{"compound": "Ga2Mo4Ti", "space_group": "Pm, no. 6", "method": "r2SCAN", "formation enthalpy [eV per atom]": -0.27}
{"compound": "InCoV4CaSi", "space_group": "I4/mmm, no. 139", "method": "r2SCAN", "remark": "the magnetic order is undecided", "net magnetization [μB/atom]": 0.01}
{"compound": "Au4MnSc(112)", "space_group": "P4/mmm, no. 123", "method": "r2SCAN", "surface formation energy [J/m²]": 1.28}
{"compound": "Ti2CoTe5", "space_group": "P2_1/m, no. 11", "method": "r2SCAN+rVV10", "remark": "the magnetic order is undecided", "site magnetic moment (max.) [μB]": 1.88, "μ0M [T]": 0.00, "modulus of the electron spin polarization P(EF) [%]": 0.00, "energy of the lowest non-ferromagnetic order relative to the ferromagnetic state [meV per magnetic atom]": -3}
{"compound": "Cu3WO5", "space_group": "Pc", "method": "r2SCAN+U", "formation enthalpy [eV per atom]": -1.30}
{"compound": "GaCuO", "space_group": "C2/m, no. 12", "method": "r2SCAN", "ρ [g/cm³]": 7.28, "formation energy with respect to competing phases [meV atom⁻¹]": 58, "cohesion energy [eV per atom]": 4.34, "Fermi-level density of states [per eV per atom]": 0.12}
{"compound": "Sc2Fe", "space_group": "P-1", "system": "double counting: fixed, bands: pbesol, kelvin: 600", "method": "PBEsol+DMFT at 600 K with a fixed double counting", "magnetic-ion contribution to the states at the poorer edge of the DMFT gap (0 if there is no gap or a wide band sets it) [%]": 0.00}
{"compound": "AlGa2InO6", "space_group": "R3, no. 146", "method": "r2SCAN+rVV10", "ρ [g/cm³]": 6.31, "formation energy with respect to competing phases [meV atom⁻¹]": 50, "cohesion energy [eV per atom]": 5.30}
{"compound": "RuY2O6", "space_group": "C2/c, no. 15", "method": "r2SCAN", "formation enthalpy [eV per atom]": -2.60}
{"compound": "HfGaAuO3", "space_group": "Pbca, no. 61", "method": "r2SCAN", "average volume per atom [Å3/atom]": 12.7}
{"compound": "AlPS4", "space_group": "P-42c", "method": "diffusion Monte Carlo on cohesion (with LDA's fixed nodes)", "DMC cohesive energy [eV per atom]": 3.82}
{"compound": "MnTa7C8", "space_group": "Fm-3m, no. 225", "system": "double counting: fixed, bands: r2scan, kelvin: 600", "method": "r2SCAN+DMFT at 600 K with a fixed double counting, paramagnetic", "DMFT gap in the paramagnetic phase [eV]": 0.0, "effective mass enhancement from dynamical mean-field theory": 1.11, "Sommerfeld coefficient γ per formula unit from DMFT [mJ/(mol K²)]": 12.0, "long-lived local magnetic moment (DMFT) [μB]": 0.29, "instantaneous local moment from dynamical mean-field theory [μB]": 1.79}
{"compound": "Ga2Co3", "space_group": "I4/mmm, no. 139", "method": "r2SCAN", "ρ [g/cm³]": 9.00, "formation energy with respect to competing phases [meV atom⁻¹]": 40, "cohesion energy [eV per atom]": 4.08, "Fermi-level density of states [per eV per atom]": 0.59}
{"compound": "VSr3Sb3", "space_group": "Cmce, no. 64", "method": "r2SCAN", "formation enthalpy [eV per atom]": -0.95}
{"compound": "Sn2Nb2Zr3Si", "space_group": "Cmcm, no. 63", "method": "r2SCAN", "formation enthalpy [eV per atom]": -0.62}
{"compound": "VYLiO4", "space_group": "Pnma, no. 62", "method": "r2SCAN+U", "site magnetic moment (max.) [μB]": 0.71, "μ0M [T]": 0.00, "energy of the lowest non-ferromagnetic order relative to the ferromagnetic state [meV per magnetic atom]": -2}
{"compound": "Nb2Tc", "space_group": "I4/mmm", "method": "r2SCAN", "shear modulus [GPa]": 100, "E-modulus [GPa]": 261}
{"compound": "MgBe2P2", "space_group": "P-3m1", "method": "SCAN", "net magnetization [μB/atom]": 0.00}
{"compound": "Bi6Mn2CrCa15N6", "space_group": "P4/mmm, no. 123", "method": "r2SCAN+rVV10", "K0 [GPa]": 64}
{"compound": "Y7Ge", "space_group": "Fm-3m", "method": "r2SCAN", "net magnetization [μB/atom]": 0.10}
{"compound": "IrYO4", "space_group": "Pca2_1, no. 29", "method": "r2SCAN", "average volume per atom [Å3/atom]": 12.3}
{"compound": "Pd5As3", "space_group": "Pmc21", "method": "r2SCAN+rVV10", "average volume per atom [Å3/atom]": 16.2}
{"compound": "Al2O3", "space_group": "I4/m, no. 87", "method": "DD-r2SCANH", "calculated band gap Eg [eV]": 8.65, "observed": "Al2O3 (phase not stated): band gap 8.8 eV (approximate)"}
{"compound": "Ta5LaN4", "space_group": "P6_3/mmc, no. 194", "method": "r2SCAN", "average volume per atom [Å3/atom]": 13.3}
{"compound": "Pt2MnIn", "space_group": "I4/mmm", "method": "r2SCAN", "site magnetic moment (max.) [μB]": 4.12, "μ0M [T]": 0.80, "modulus of the electron spin polarization P(EF) [%]": 23, "energy of the lowest non-ferromagnetic order relative to the ferromagnetic state [meV per magnetic atom]": 45}
{"compound": "InCuO", "space_group": "P3, no. 143", "method": "r2SCAN", "average volume per atom [Å3/atom]": 13.5}
{"compound": "Sr2ZnCoO4", "space_group": "P21/m", "method": "r2SCAN+U", "average volume per atom [Å3/atom]": 13.8}
{"compound": "Zn2Sr2SiN4", "space_group": "P2_1/c, no. 14", "method": "r2SCAN", "formation enthalpy [eV per atom]": -0.72}
{"compound": "KBe5Al4B11O28", "space_group": "P2", "method": "r2SCAN", "formation enthalpy [eV per atom]": -2.85}
{"compound": "In3BiTe6", "space_group": "Pnma, no. 62", "method": "r2SCAN+rVV10", "ρ [g/cm³]": 6.14, "formation energy with respect to competing phases [meV atom⁻¹]": 33, "cohesion energy [eV per atom]": 2.90}
{"compound": "AgTaSb2S6", "space_group": "P21/c", "method": "r2SCAN+rVV10", "average volume per atom [Å3/atom]": 22.7}
{"compound": "needle-like SrHfSe3", "space_group": "Pnma", "method": "DD-RSH-CAM with spin-orbit coupling", "calculated band gap Eg [eV]": 1.10}